Simulation summary

When W<sub>7</sub>N [Amm2] is calculated with r2SCAN meta-GGA, the energy relative to competing phases is 82 meV atom⁻¹ and the density of states at the Fermi level is 0.46 per eV per atom.
When TiZr<sub>3</sub>Pb<sub>4</sub>O<sub>12</sub> [Pm] is calculated with HSE06 hybrid DFT (remark: with spin-orbit coupling), the energy relative to competing phases is 51 meV atom⁻¹.
We ran r2SCAN+U on La3Ni2O7 [P21/m] and found that its energy relative to competing phases is 3 meV atom⁻¹.
When Be<sub>2</sub>Ni<sub>2</sub>P [P3m1] is calculated with r2SCAN meta-GGA, the energy relative to competing phases is 19 meV atom⁻¹ and the density of states at the Fermi level is 0.22 per eV per atom.
We ran r2SCAN meta-GGA on Zn<sub>2</sub>CdGe<sub>3</sub>As<sub>2</sub>P<sub>4</sub> [Fdd2] and found that its energy relative to competing phases is 25 meV atom⁻¹.
We ran r2SCAN meta-GGA on AlB2-type CaB<sub>2</sub> and found that its energy relative to competing phases is 181 meV atom⁻¹ and its density of states at the Fermi level is 0.29 per eV per atom.
We ran r2SCAN+rVV10 on B3N3H2 [P21/m] and found that its energy relative to competing phases is 73 meV atom⁻¹.
We ran r2SCAN meta-GGA on TiNbRu2 [Cmmm] and found that its energy relative to competing phases is 40 meV atom⁻¹ and its density of states at the Fermi level is 0.80 per eV per atom.